Simulation summary

Q: What does HSE06 give for C3 Ge1 Si4 (No. 25) (P = 6 GPa) (remark: doubtful: the cell isn't fully relaxed; without LO-TO splitting)?
A: The top zone-centre optical mode is 851 cm⁻¹.

Q: What does PBEsol give for Al3 Ga4 P3 Sb4 (No. 160) (remark: without LO-TO splitting)?
A: The top zone-centre optical mode is 423 cm⁻¹.